P + Ag system (two neutral atoms in free space), CM-frame energies, classical scattering off the repulsive wall of the lowest electronic state found; scalar-relativistic PBE0 (remark: not checked against measurements); momentum-transfer cross section (at 100 eV): 3.71 Å²; momentum-transfer cross section (at 300 eV): 2.33 Å²; momentum-transfer cross section (at 1000 eV): 1.21 Å²; momentum-transfer cross section (at 3000 eV): 0.582 Å²
C + Re system (two neutral atoms in free space), CM-frame energies, classical scattering off the repulsive wall of the lowest electronic state found; scalar-relativistic MP2 (remark: not checked against measurements); momentum-transfer cross section (at 100 eV): 2.57 Å²; momentum-transfer cross section (at 300 eV): 1.58 Å²; momentum-transfer cross section (at 1000 eV): 0.793 Å²; momentum-transfer cross section (at 3000 eV): 0.372 Å²
an isolated pair of neutral Ru and Lu atoms, lowest electronic state found, classical scattering by the repulsive part of the potential, by centre-of-mass energy; scalar-relativistic MP2 (remark: not checked against measurements; less sure, as one determinant describes the pair poorly; far from CCSD(T), as second order isn't enough); momentum-transfer cross section (at 100 eV): 4.53 Å²; momentum-transfer cross section (at 300 eV): 3.11 Å²
isolated neutral B–B atom pair, CM-frame energies, classical scattering off the repulsive wall of the lowest electronic state found; scalar-relativistic Hartree-Fock (remark: not checked against measurements); momentum-transfer cross section (at 100 eV): 0.998 Å²; momentum-transfer cross section (at 300 eV): 0.410 Å²; momentum-transfer cross section (at 1000 eV): 0.137 Å²; momentum-transfer cross section (at 3000 eV): 0.0387 Å²
Be + Bi system (two neutral atoms in free space), CM-frame energies, classical scattering off the repulsive wall of the lowest electronic state found; scalar-relativistic CCSD(T) (remark: not checked against measurements); momentum-transfer cross section (at 100 eV): 2.82 Å²; momentum-transfer cross section (at 300 eV): 1.56 Å²; momentum-transfer cross section (at 1000 eV): 0.715 Å²
an isolated pair of neutral B and N atoms, lowest electronic state found, classical scattering by the repulsive part of the potential, by centre-of-mass energy; scalar-relativistic MP2 (remark: not checked against measurements); momentum-transfer cross section (at 100 eV): 1.12 Å²; momentum-transfer cross section (at 300 eV): 0.501 Å²
an isolated pair of neutral S and Cd atoms, lowest electronic state found, classical scattering by the repulsive part of the potential, by centre-of-mass energy; scalar-relativistic Hartree-Fock (remark: not checked against measurements); momentum-transfer cross section (at 100 eV): 3.92 Å²; momentum-transfer cross section (at 300 eV): 2.39 Å²; momentum-transfer cross section (at 1000 eV): 1.28 Å²; momentum-transfer cross section (at 3000 eV): 0.616 Å²
H + Ar system (two neutral atoms in free space), CM-frame energies, classical scattering off the repulsive wall of the lowest electronic state found; scalar-relativistic CCSD(T) (remark: not checked against measurements); momentum-transfer cross section (at 100 eV): 0.793 Å²; momentum-transfer cross section (at 300 eV): 0.326 Å²; momentum-transfer cross section (at 1000 eV): 0.0903 Å²; momentum-transfer cross section (at 3000 eV): 0.0234 Å²
an isolated pair of neutral Cr and Fe atoms, lowest electronic state found, classical scattering by the repulsive part of the potential, by centre-of-mass energy; scalar-relativistic ωB97M-V (remark: not checked against measurements); momentum-transfer cross section (at 100 eV): 2.83 Å²; momentum-transfer cross section (at 300 eV): 1.79 Å²; momentum-transfer cross section (at 1000 eV): 0.994 Å²; momentum-transfer cross section (at 3000 eV): 0.520 Å²
Te + Bi system (two neutral atoms in free space), CM-frame energies, classical scattering off the repulsive wall of the lowest electronic state found; scalar-relativistic CCSD(T) (remark: not checked against measurements); momentum-transfer cross section (at 100 eV): 6.26 Å²; momentum-transfer cross section (at 300 eV): 4.09 Å²
an isolated pair of neutral Ni and Y atoms, lowest electronic state found, classical scattering by the repulsive part of the potential, by centre-of-mass energy; scalar-relativistic PBE0 (remark: not checked against measurements); momentum-transfer cross section (at 100 eV): 3.65 Å²; momentum-transfer cross section (at 300 eV): 2.35 Å²; momentum-transfer cross section (at 1000 eV): 1.36 Å²; momentum-transfer cross section (at 3000 eV): 0.713 Å²
an isolated pair of neutral Sr atoms, lowest electronic state found, classical scattering by the repulsive part of the potential, by centre-of-mass energy; scalar-relativistic CCSD(T) (remark: not checked against measurements); momentum-transfer cross section (at 100 eV): 5.37 Å²; momentum-transfer cross section (at 300 eV): 3.16 Å²; momentum-transfer cross section (at 1000 eV): 1.60 Å²
V + Ta system (two neutral atoms in free space), CM-frame energies, classical scattering off the repulsive wall of the lowest electronic state found; scalar-relativistic LDA (remark: not checked against measurements); momentum-transfer cross section (at 100 eV): 3.77 Å²; momentum-transfer cross section (at 300 eV): 2.52 Å²; momentum-transfer cross section (at 1000 eV): 1.47 Å²; momentum-transfer cross section (at 3000 eV): 0.799 Å²
Ca + Ag system (two neutral atoms in free space), CM-frame energies, classical scattering off the repulsive wall of the lowest electronic state found; scalar-relativistic ωB97M-V (remark: not checked against measurements); momentum-transfer cross section (at 100 eV): 4.09 Å²; momentum-transfer cross section (at 300 eV): 2.49 Å²; momentum-transfer cross section (at 1000 eV): 1.36 Å²; momentum-transfer cross section (at 3000 eV): 0.683 Å²
Ca + I system (two neutral atoms in free space), CM-frame energies, classical scattering off the repulsive wall of the lowest electronic state found; scalar-relativistic PBE0 (remark: not checked against measurements); momentum-transfer cross section (at 100 eV): 5.10 Å²; momentum-transfer cross section (at 300 eV): 2.98 Å²; momentum-transfer cross section (at 1000 eV): 1.47 Å²; momentum-transfer cross section (at 3000 eV): 0.728 Å²
Al + Ba system (two neutral atoms in free space), CM-frame energies, classical scattering off the repulsive wall of the lowest electronic state found; scalar-relativistic ωB97M-V (remark: not checked against measurements); momentum-transfer cross section (at 100 eV): 4.62 Å²; momentum-transfer cross section (at 300 eV): 2.53 Å²; momentum-transfer cross section (at 1000 eV): 1.24 Å²; momentum-transfer cross section (at 3000 eV): 0.584 Å²